Simulation summary

Within r2SCAN with semicore states, an O atom (bonded to 2 Ga and 2 Zn at 1.86 to 2.29 Å) in a-InGaZnO4 at a low density of 5.53 g/cm³ (defect-free, melt-quenched sample 3) (remark: such values missed their lab check; a learned potential made the glass) is found to have a C_Q(¹⁷O) of -2.29 MHz.